1. Si (Fd-3m, no. 227), Fe_Si at a Lomer edge dislocation, Burgers vector 1/2⟨110⟩, line along ⟨110⟩, glide plane (001), core structure: 5/7 ring, one defect per 15.4 Å of line: dielectric-dependent r2SCAN hybrid on r2SCAN geometries (remark: the same calculation in r2SCAN missed its lab check; the crystal between the cell's cores is strongly sheared) binding energy to the dislocation (positive if they attract, charge -1) 0.97 eV